DFT results

HSE06 on r2SCAN geometries predicts that a hydroxyl's H at interstitial H (charge -1; with two electrons trapped on metals) in amorphous InGaZnO4 (remark: such values missed their lab check, which had only other elements; a learned potential made the glass; some sites may ionize in a larger cell; some sites aren't minima in HSE06; most sites include a lasting rearrangement of the glass; most sites are probably less stable than at charge +1) has an unsigned quadrupolar coupling C_Q of the ²H nucleus, average of 63 sites of 0.243 MHz, a min. absolute ²H QCC (C_Q, 63 sites) of 0.149 MHz, a magnitude of the ²H NQCC C_Q, highest of 63 sites of 0.308 MHz, a 1σ scatter of absolute ²H C_Q values over 63 sites of 0.038 MHz, a size of the quadrupole coupling C_Q of ²H (mean over the 4 sites where its O is bonded to 2 Ga) of 0.219 MHz and an absolute ²H quadrupole coupling constant C_Q, averaged over the 3 sites where the attached O is coordinated by 2 Ga and 1 Zn of 0.258 MHz.